r²SCAN run on La2Pt3InAl4 (P-4m2) finished: states at the Fermi level = 0.57 per eV per atom
r²SCAN run on La2Pt9Ga (Cmmm) finished: states at the Fermi level = 0.49 per eV per atom